Simulation summary

formula	space group	functional	result
KSe2I4	P1	r2SCAN+rVV10	theoretical least direct gap 1.27 eV; theoretical band gap with spin-orbit coupling 1.09 eV
CdMnIn4Se8	P-4	HSE06	theoretical least direct gap 1.96 eV
MgMnF5	P-1	r2SCAN+U	theoretical least direct gap 2.10 eV
RbAgS4	P212121	r2SCAN+rVV10	theoretical least direct gap 2.08 eV